GGA-PBE run on tetragonal AgAl2Cu(110) slab (space group P4mm), 7.9 Å slab (remark: doubtful: it includes the strain energy of another functional's geometry) finished: surface energy = 1.0 J/m²